Computed values

## ordered Mg0.5Cd0.5Ag(331) slab (Fm-3m)
DFT (PBE) results
surface energy: 0.8 J/m2

## Sn4Th5(0001) slab (P6_3/mcm)
DFT (PBE) results
surface energy: 1.2 J/m2

## Rb2CuHS2 (P21/m), (001) surface
r2SCAN+rVV10 results
surface energy: 0.2 J/m2

## MgSnI4 (P3m1), (0001) surface
r2SCAN+rVV10 results
surface energy: 0.1 J/m2

## C15 Pt2La(110) slab (Fd-3m)
DFT (PBE) results
surface energy: 1.3 J/m2

## OsRu2CeB2(110) slab (Cmmm)
r2SCAN+rVV10 results
surface energy: 2.7 J/m2

## rutile GeO2(110) slab (P4_2/mnm)
r2SCAN+rVV10 results
surface energy: 1.5 J/m2

## Hf3Al4S12(11-1) slab (C2/m)
r2SCAN+rVV10 results
surface energy: 0.8 J/m2

## Pb4RhCs(001) slab (P4/nbm)
DFT (PBE) results
surface energy: 0.2 J/m2

## ZnCuPt2(101) slab (P4/mmm)
DFT (r2SCAN) results
surface energy: 1.8 J/m2

## YPdPb (F-43m), (100) surface, another cut
r2SCAN+rVV10 results
surface energy: 1.2 J/m2

## Sn5Au4Rb(310) slab (I-4)
DFT (r2SCAN) results
remark: perhaps lowered by a distortion
surface energy: 0.4 J/m2

## Pt2PdRb2S4(001) slab (Fmmm)
r2SCAN+rVV10 results
surface energy: 0.2 J/m2

## ReOs (Pmma), (100) surface
DFT (r2SCAN) results
surface energy: 3.0 J/m2

## Bi2Pd3Cs(11-21) slab (P6/mmm)
r2SCAN+rVV10 results
surface energy: 0.5 J/m2

## ThB2(10-10) slab (P6/mmm)
DFT (PBE) results
surface energy: 2.1 J/m2